With r2SCAN+rVV10, we obtain for a single B adatom on the Al(111) surface (remark: this method missed its lab check on barriers; the adatom is metastable, as it's lower once it enters or rearranges the surface; it may sink or react before it hops) an adatom migration barrier for hopping in the most favorable direction of 0.346 eV.
With r2SCAN+rVV10, we obtain for H/1T-ZrS₂ monolayer (single adatom) (remark: this method missed its lab check on barriers; may depend on the cell and k-mesh) an adatom migration barrier for hopping in the most favorable direction of 0.623 eV.
Calculations on a lone In ad-atom directly on MgO(100), with no layer in between with r2SCAN+rVV10 (remark: this method missed its lab check on barriers; the search for paths was incomplete) yield an adatom migration barrier for hopping in the most favorable direction of 0.042 eV.
Calculations on one adsorbed Co atom on a (0001)-oriented Ru substrate compressed by 1.5% along both in-plane directions with r2SCAN+rVV10 (remark: not checked against measurements) yield an adatom migration barrier for hopping in the most favorable direction of 0.165 eV.